DFT results

Al2SiS (I-42d) was studied in HSE06 hybrid DFT, where its theoretical minimum direct energy gap equals 2.14 eV, its volumetric mass density equals 2.19 g cm⁻³ and its E<sub>compound</sub> − E<sub>competing</sub> phases equals 72 meV/atom.